DFT results

crystal & symmetry & theory & specific surface energy [J m⁻²] \\
\hline
OsSiTe(11-1) surface & P2$_{1}$/c & DFT-r2SCAN & 1.25 \\